[PET-OMat-S (machine-learned potential)] CaF2 (space group Pnma), point defect Ba_Ca, 1 in every 8 substituted: substitutional energy = 0.69 eV